GGA-PBEsol predicts that a lone Ni ad-atom on Cu(111) (remark: the same calculation in r2SCAN+rVV10 missed its lab check on barriers) has a hopping diffusion barrier in the easiest direction of 0.050 eV.